Computed values

DD-PBE0 on HSE06 geometries run on wurtzite GaN (P63mc, no. 186), Sc–F complex (Sc(Ga)–F(i)), charge 0, spin 1/2, about Cs symmetry, nucleus: Ga with 4 N at 1.95 to 1.96 Å, 2.7 Å from the atom with the most spin (remark: this charge is never the stable one) finished: ⁶⁹Ga quadrupole coupling constant = 4.22 MHz, N↑ − N↓ in the atom's Voronoi cell = -0.001 electrons